Simulation summary

indium gallium zinc oxide [R3m], In-site Ti (Ti<sub>In</sub>), ordered model, charge +1, no free-carrier scattering, 1e20 defects/cm³, 300 K, relaxation-time approximation; PBEsol (partly with r²SCAN force constants) + T-matrix and Boltzmann transport (remark: the same calculation in r2SCAN missed its lab check on dopants that give free carriers; the defect's scattering is probably a little low; the change in the bonds probably reaches beyond the atoms calculated; the real, disordered material conducts heat much less well); upper cutoff frequency for 50% of the cumulative phonon thermal conductivity: 1.5 THz; MFP at the 50% point of the phonon thermal conductivity accumulation function: 230 nm
Si-O bond breaking by F⁻(aq) in SiO<sub>2</sub> modeled as a Si(OH)<sub>3</sub>-OSi(OSiH<sub>3</sub>)<sub>3</sub> cluster, 3 further explicit waters, etchant at 1 mol/L, associative path; LC-ωPBE-D3(BJ)/SMD//B3LYP-D4 (remark: this method missed its lab check); Gibbs free energy of the reactant complex relative to the separated reactants at 25 °C: 15.5 kJ/mol; ΔG<sub>TS1</sub> relative to the sum of the isolated reactants (Si–F bond making, T = 25 °C): 35.8 kJ/mol; Gibbs free energy of the intermediate (adduct) relative to the separated reactants at 25 °C: 23.1 kJ/mol; ΔG‡(TS2) with respect to the separated reactants for Si–O bond scission at 25 °C: 54.9 kJ/mol; G(product complex) − G(separated reactants) at 25 °C: 44.4 kJ/mol
reaction Al(MeCp)(CH3)* → Al(MeCp)* + CH3* on Al/Sc-terminated Al3Sc(111); rev-vdW-DF2 (remark: this method missed its lab check); activation barrier relative to the adsorbed reactant: 0.66 eV
gas-phase reaction BH2(NEt2) → BH + HNEt2; PBE0-D3(BJ) (remark: not checked against measurements; the saddle lies below the separated products); Δ‡H at 298 K (one step): 432.5 kJ/mol; single-step entropy of activation, ΔS‡, at 298 K and 1 bar: 1 J/(mol K)
amorphous In-Ga-Zn oxide (In:Ga:Zn = 1:1:2), O atom (bonded to 4 Zn at 1.89 to 2.40 Å), defect-free, quenched sample 2; HSE06 on r²SCAN geometries (remark: such values missed their lab check; a learned potential made the glass); electric quadrupole coupling constant C_Q of the O-17 nucleus: 1.07 MHz
gaseous AuMe, name: methylgold; ωB97M-V//ωB97X-D3(BJ); change in cation energy upon geometry optimization from the neutral structure: -0.06 eV; E(anion, optimized) − E(anion, neutral geometry): -0.06 eV
antiparallel PtS<sub>2</sub> bilayer undergoing an interlayer translation from the AbC AcB to the AbC BaC registry, under a vertical pressure of 2 GPa, sites lettered from the bottom, anions in capitals; DFT-LDA (remark: not checked against measurements); shear domain wall energy (Frenkel-Kontorova model): 1.275 eV/nm; tensile domain wall energy (Frenkel-Kontorova model): 2.121 eV/nm; width of a tensile stacking boundary according to the Frenkel-Kontorova model: 3.62 nm
α-aluminium oxide, C–H defect pair (C<sub>O</sub>–H<sub>i</sub>), charge +3, atom: C with 1 H at 1.06 Å, 2 O at 1.47 to 1.51 Å and 2 Al at 2.14 to 2.25 Å, part of the defect; HSE06 ΔSCF on r²SCAN geometries (remark: such values missed their lab check); C 1s core-level shift with respect to C_Al in the +1 charge state: -3.58 eV
dissociative electron ionisation of an isolated VO(NH<sub>2</sub>)<sub>2</sub> molecule into VO(NH<sub>2</sub>)⁺, neutral NH<sub>2</sub> and 2 outgoing electrons; B2GP-PLYP-D3(BJ)//ωB97X-D3(BJ) (remark: not checked against measurements; spin-contaminated); 0 K thermochemical threshold energy: 11.51 eV
amorphous SiO<sub>2</sub> with a methylated surface, used as a model of SiOCH, having 2.8 Si-CH<sub>3</sub> and 1.4 OH per square nanometer, RuO4 adsorbed on a full inhibitor layer of 1,3-dimethylimidazol-2-ylidene (bound by IMe + H* → C5H9N2*; 0.7 per nm²), 1.45 nm² cell; transition-state theory on rev-vdW-DF2//r²SCAN+rVV10 (remark: not checked against measurements; one patch of a glass that a learned potential made; the slab may have a lower form; with estimated vibrations); log10(k<sub>des</sub>/s⁻¹) for molecular desorption at 150 °C: 12.6
isolated neutral Cs–Au diatomic system, lowest electronic state found, spin-unrestricted; scalar-relativistic r²SCAN; ⟨S²⟩ at 0.4 Å: 6.01; ⟨S²⟩ at 0.45 Å: 6.01; ⟨S²⟩ at 0.5 Å: 2.01; ⟨S²⟩ at 0.6 Å: 6.01; ⟨S²⟩ at 0.7 Å: 6.01; ⟨S²⟩ at 0.8 Å: 6.01
isolated slab with 8 metal-atom layers built from bulk P42/nmc HfO<sub>2</sub> in the (100) orientation, indexed on a 3.6 × 3.6 × 5.2 Å cell, with 3 × (O added as a peroxide) on each face per 37 Å² cell; r²SCAN+rVV10 (remark: not checked against measurements; it may have no barrier to the lower form; rough, as the bare film leaves this phase; only metastable); chemisorption energy per O from O<sub>2</sub> as a peroxo species on the bare film (negative when favoured): 0.608 eV
diamond cubic Si [Fd-3m], Bi on Si's site next to Sn on Si's site, charge +1, atom: Si with 3 Si at 2.33 to 2.34 Å and 1 Bi at 2.61 Å, 2.6 Å from the defect; HSE06 ΔSCF on r²SCAN geometries (remark: such values missed their lab check; one k-point can split like atoms by about 0.3 eV; the frozen core may make Si's shifts 10 to 20% too large); ΔE<sub>B</sub>(Si 2p) relative to the perfect crystal: 0.51 eV
copper [Fm-3m], kink on the close-packed B-type step (triangular microfacet) on the (111) surface, unreconstructed, from the vicinal (17 19 9) surface with kinks 11.4 Å apart and terraces 7.3 Å wide, for the Cu atom with 10 neighbours within 3.03 Å; GGA-PBEsol; outward relaxation perpendicular to the vicinal surface relative to the bulk-terminated position: 0.04 Å; mean bond-length relaxation (d − d<sub>bulk</sub>)/d<sub>bulk</sub>: -0.2 %; mean energy of the filled d states (E<sub>F</sub> set to zero): -2.69 eV
gallium antimonide-I, Sb-site N (N<sub>Sb</sub>); r²SCAN+rVV10; number of unpaired electrons per defect of charge -1: 1; number of unpaired electrons per defect of charge -2: 0.0; on-site magnetic moment of N in the -1 charge state, integrated over the PAW sphere: 0.10 μ_B
gas-phase dissociation WOF4(NHMe2) → WOF4 + HNMe2; ωB97M-V//ωB97X-D3(BJ) (remark: not checked against measurements); BDE(0 K): 1.24 eV